{"compound": "NaTl5I6", "space_group": "C2/m, No. 12", "method": "r2SCAN+rVV10", "electron density of states mass [m_e]": 0.64, "effective density of conduction states at 300 K [per cm³]": 1.3e+19, "distance to the next conduction band [eV]": 0.68, "hole mass [m_e]": 0.76, "hole density of states mass [m_e]": 0.95, "effective density of valence states at 300 K [per cm³]": 2.3e+19}
{"compound": "AgSeF6", "space_group": "Fm-3m", "method": "DFT (r2SCAN)", "interband ε2 (0.5 eV)": 0.00, "interband ε2 (0.75 eV)": 0.00, "interband ε2 (1 eV)": 0.10, "interband ε2 (1.25 eV)": 1.8, "interband ε2 (1.5 eV)": 6.1, "interband ε2 (2 eV)": 0.23}